Computed values

## adsorbed CH3OH on Ru(0001) with preadsorbed O at 9.8 atoms/nm², 1.02 nm² cell
rev-vdW-DF2 results
minimum adsorbate–surface O–Ru distance: 2.20 Å
longest C-H bond length in the adsorbate: 1.10 Å
adsorbate C–O bond length: 1.46 Å
adsorbate O–H bond length: 0.98 Å